First-principles data

Rb2K2ZrPo4 (space group I41/acd) was studied in r2SCAN meta-GGA, where its magnetic moment equals 0.00 μB/atom.